Calculated properties

HISS predicts that Hf2Ru in No. 123 has a density of electronic states g(E) within roughly 0.2 eV on either side of the Fermi level of 0.511 states/eV per atom.